Calculated properties

intermetallic Ti9Nb9Zn17Ga37 (1 2 1) surface (space group No. 71) / r2SCAN / γ_surf: 1.3 J m-2
Li2CuZn (space group Fm-3m), (331) surface / r2SCAN / γ_surf: 0.8 J m-2
intermetallic CaNiZn2 (0 1 0) surface (space group No. 63), nonmagnetic calculation / r2SCAN / γ_surf: 0.8 J m-2
Be2GeSiN4 (1 0 2) surface (space group No. 121) / r2SCAN / γ_surf: 2.5 J m-2
copper dioxide (CuO2) (space group No. 61), (0 0 1)-oriented surface / r2SCAN+U+rVV10 / γ_surf: 0.5 J m-2
caesium nitrate-II (10-10) surface / r2SCAN+rVV10 / γ_surf: 0.3 J m-2
LiTaTeO6 (1 1 0) surface (space group No. 102) / r2SCAN / γ_surf: 1.1 J m-2
inverse spinel nickel gallium oxide (2 1 1) surface (space group No. 74) / r2SCAN (remark: may be polar) / γ_surf: 1.7 J m-2
(C3AsN3F8)3(C3AsN3IF7) (space group No. 1), (1 0 -1)-oriented surface / r2SCAN+rVV10 / γ_surf: 0.1 J m-2
Cr2RhO6 (space group Cmmm), (110) surface / r2SCAN / γ_surf: 1.5 J m-2
LiCa2AsSe (space group P63/mmc), (11-21) surface / r2SCAN+rVV10 / γ_surf: 1.0 J m-2
tantalum(V) oxide (Ta2O5) (space group No. 15), (1 1 -2)-oriented surface / r2SCAN / γ_surf: 0.6 J m-2
MnCr3O6 (manganese chromium oxide) (space group No. 4), (0 0 1)-oriented surface / r2SCAN / γ_surf: 1.1 J m-2
K2NH2 (space group C2), (110) surface / r2SCAN+rVV10 / γ_surf: 0.1 J m-2
Mo3Zn2N (molybdenum zinc nitride) (space group No. 213), (2 2 1)-oriented surface / r2SCAN / γ_surf: 2.2 J m-2
BeGa2Si2O8 (1 0 1) surface (space group No. 142) / r2SCAN / γ_surf: 1.6 J m-2
Ta2Co2GeSi (2 0 1) surface (space group No. 115), nonmagnetic calculation / r2SCAN (remark: may be polar) / γ_surf: 2.9 J m-2
cobalt disulphide (CoS2) (space group No. 137), (1 0 1)-oriented surface / r2SCAN+rVV10 (remark: perhaps lowered by a distortion) / γ_surf: 0.1 J m-2
intermetallic TiRu3 (2 1 1) surface (space group No. 221) / r2SCAN / γ_surf: 2.6 J m-2
La11AgTa4O28 (lanthanum silver tantalum oxide) (space group No. 10), (0 1 1)-oriented surface / r2SCAN / γ_surf: 0.8 J m-2
Sr16Bi7PdSc7HfO48 (space group P-1), (001) surface / r2SCAN (remark: may be polar) / γ_surf: 1.2 J m-2
Ag5Bi4Se4S5 (2 1 1) surface (space group No. 139) / r2SCAN+rVV10 / γ_surf: 0.5 J m-2
RhPd6Ag7Zn6 (space group Cm), (100) surface / r2SCAN / γ_surf: 1.1 J m-2
Ba31CaTi7SiN32 (space group P1), (110) surface / r2SCAN / γ_surf: 0.6 J m-2
W3N4 (tungsten nitride) (space group No. 166), (0001)-oriented surface / r2SCAN+rVV10 / γ_surf: 0.3 J m-2
intermetallic YHfRe3Os (21-30) surface (space group No. 186) / r2SCAN / γ_surf: 2.7 J m-2
KCu2Au3 (space group P6/mmm), (30-31) surface / r2SCAN+rVV10 / γ_surf: 1.0 J m-2
LiY2SbO6 (1 1 -2) surface (space group No. 14) / r2SCAN / γ_surf: 1.3 J m-2
CsLa3SnTe3 (cesium lanthanum tin telluride) (space group No. 11), (1 0 1)-oriented surface / r2SCAN / γ_surf: 0.4 J m-2
Zr2GeO6 (0 0 1) surface (space group No. 15) / r2SCAN / γ_surf: 1.1 J m-2
Bi8In2RhIrTa4O28 (0 1 0) surface (space group No. 1) / r2SCAN (remark: may be polar) / γ_surf: 0.8 J m-2
dilithium chromate (Li2CrO4) (space group No. 148), (01-12)-oriented surface, nonmagnetic calculation / r2SCAN+U / γ_surf: 0.5 J m-2